Crystal & System & Theory & Mean qB(Ti) [e] & Mean qB(Hf) [e] & Mean qB(Zr) [e] & Mean qB(O) [e] \\
\hline
polar o-Hf0.5Zr0.5O2 with 12.5% of the cations replaced by Ti & in-plane lattice fixed to the polar phase's (111) plane at -2% biaxial strain, most stable orientation of this phase, one Hf14Zr14Ti4O64 special quasirandom structure & r2SCAN+rVV10 & 2.36 & 2.72 & 2.69 & -1.33 \\